DFT results

CaMg5Se6 [C2/m], +0.8% biaxial strain in the (100) plane | WC | theoretical minimum direct band gap 2.311 eV